First-principles data

Q: What does r2SCAN+rVV10 give for Ga5SbAs4 (P21)?
A: The magnetization M is 0.00 μ_B/atom.

Q: What does r2SCAN+U+rVV10 give for the (103) surface of Gd2CuO4 (I4/mmm)?
A: The E_vac − E_VBM is 5.74 eV.

Q: What does r²SCAN give for Mn3Ni5 (Cmmm)?
A: The bulk modulus is 168 GPa.

Q: What does r²SCAN give for a (11-20)-oriented YAl4N5 surface (P63mc)?
A: The surface energy σ is 1.53 J m-2.

Task: estimate the HSE06 result for CuHgBeAlTe4 (I-4).
Answer: computed band gap 1.73 eV

Q: What does r²SCAN give for MgB16N16 (P3m1)?
A: The modulus of rigidity (G) is 357 GPa and the E-modulus is 806 GPa.

Task: estimate the the study of a defect (r2SCAN+rVV10, against HSE06's band edges, with one trapped carrier's self-interaction removed) result for phosphorus on the sulfur site (P_S) in Li3ZnGa2AlS7 (P1).
Answer: E_form (mid-gap Fermi level, growth conditions favoring the defect) 0.30 eV

Q: What does r²SCAN give for Nb15CrC16 (Im-3m)?
A: The maximum on-site magnetic moment is 2.24 μB, the volume magnetization μ0M is 0.00 T, the magnitude of the spin polarisation P at the Fermi energy is 0.00 % and the E(lowest non-FM order) − E(FM) is -17 meV per magnetic atom.

Task: estimate the r²SCAN result for Ga4C3 (R-3m).
Answer: ΔEf 0.46 eV/atom

Q: What does r²SCAN give for Ti2Al5Si (P-4m2)?
A: The ρ_calc is 3.55 g cm⁻³, the signed distance to the hull of all other phases (positive above) is -4 meV atom⁻¹, the E_coh is 4.44 eV/atom and the N(EF) is 0.27 per eV per atom.

Task: estimate the r²SCAN result for Ni6SnSb (Pmmn).
Answer: ΔEf -0.11 eV/atom

Task: estimate the the study of a defect (r2SCAN, against HSE06's band edges) result for an aluminum-on-silicon antisite (Al_Si) in AlSi3C3N (P3m1).
Answer: E_form (mid-gap Fermi level, growth conditions favoring the defect) 0.10 eV